Calculated properties

| formula | space group | method | width of the hyperbolic region [eV] |
|---|---|---|---|
| Co4Ir | #87 | r²SCAN | 0.00 |